First-principles data

At the r2SCAN level, hafnium niobium germanide (Hf<sub>2</sub>NbGe<sub>2</sub>) (No. 127) shows an E<sub>f</sub> of -0.74 eV/atom. At the MACE-MPA-0 (machine-learned potential) level, PtHf<sub>3</sub>S<sub>6</sub>Se<sub>2</sub> (No. 156) (remark: doubtful: it includes the strain energy of another functional's geometry) shows an E<sub>f</sub> of -1.24 eV/atom.